Computed values

[rev-vdW-DF2 on r2SCAN+rVV10 geometries] single NH3 molecule on freestanding graphene with a pore formed by removing one six-carbon ring and substituting N for the 6 edge atoms (remark: r2SCAN+rVV10 missed its lab check on the few such cases measured; partly strain, at r2SCAN+rVV10's lattice constant): energy relative to the free gas (at the transition state for passing through) = 0.013 eV, barrier to pass through the sheet from its physisorption well = 0.38 eV
[rev-vdW-DF2 on r2SCAN+rVV10 geometries] one He atom on free-standing monolayer h-BN with a single N vacancy, the relaxed defect's two sides differ, and one is called the upper (remark: r2SCAN+rVV10 missed its lab check on the few such cases measured; partly strain, at r2SCAN+rVV10's lattice constant): energy relative to the free gas (at the transition state for passing through) = 3.61 eV, barrier to pass through the sheet from its physisorption well on the upper side = 3.63 eV
[RPBE-D3(0) on r2SCAN+rVV10 geometries] one Ar atom on free-standing graphene with a divacancy whose 4 rim atoms are replaced by O (remark: r2SCAN+rVV10 missed its lab check on the few such cases measured; partly strain, at r2SCAN+rVV10's lattice constant): energy relative to the free gas (at the transition state for passing through) = 5.77 eV, barrier to pass through the sheet from its physisorption well = 5.86 eV
[HSE06-D3(BJ) on r2SCAN+rVV10 geometries] single He atom on pristine freestanding graphene (remark: r2SCAN+rVV10 missed its lab check on the few such cases measured; partly strain, at r2SCAN+rVV10's lattice constant): energy relative to the free gas (at the transition state for passing through) = 10.33 eV, barrier to pass through the sheet from its physisorption well = 10.35 eV